Computed values

| formula | symmetry | method | result |
|---|---|---|---|
| CaMgSn2S4 | R-3m | r2SCAN+rVV10 | calculated least direct gap 1.33 eV |
| Nb2Sn3C | P-3m1 | r2SCAN+rVV10 | density 7.85 g/cm³; energy above competing phases 100 meV/atom; cohesive energy 5.52 eV/atom; states at Fermi level 0.37 per eV per atom |
| Zn14InGa3O20 | #36 | r2SCAN | net moment 0.0 μB per atom |
| CaMg2Mn2(CN2)5 | #2 | HSE06 | calculated least direct gap 4.02 eV |